Simulation summary

r2SCAN + transition-state theory with r2SCAN vibrations predicts that tantalum trialuminide (Al3Ta) in I4/mmm, No. 139 (0.2 at.% excess Ta, D022 structure) (remark: this method missed its lab check on diffusion in compounds; a lower path may exist) has a local Arrhenius slope −kB ∂ln D/∂(1/T) at 300 °C for net-transport, non-tracer D of Ta within the basal plane of 2.56 eV, a common logarithm of the basal-plane net-transport diffusivity (not the tracer value) of tantalum in cm²/s at 100 °C of -39.1, a common logarithm of the basal-plane net-transport diffusivity (not the tracer value) of tantalum in cm²/s at 300 °C of -27.0, a common logarithm of the basal-plane net-transport diffusivity (not the tracer value) of tantalum in cm²/s at 400 °C of -23.6, a basal-plane Arrhenius prefactor of the net-transport diffusivity of Ta, not tracer of 4e-05 cm²/s and an activation volume for Ta diffusion perpendicular to the c axis, net transport rather than tracer of 0.81 atomic volumes.

RPBE + transition-state theory with r2SCAN vibrations predicts that ditantalum silicide (Ta2Si) in I4/mcm, No. 140 (stoichiometric crystal) (remark: the same calculation in r2SCAN missed its lab check on diffusion in compounds; a lower path may exist) has a local Arrhenius slope −kB ∂ln D/∂(1/T) at 300 °C for net-transport, non-tracer D of Ta within the basal plane of 5.31 eV, a common logarithm of the basal-plane net-transport diffusivity (not the tracer value) of tantalum in cm²/s at 100 °C of -72.9, a common logarithm of the basal-plane net-transport diffusivity (not the tracer value) of tantalum in cm²/s at 300 °C of -47.9 and a common logarithm of the basal-plane net-transport diffusivity (not the tracer value) of tantalum in cm²/s at 400 °C of -40.9.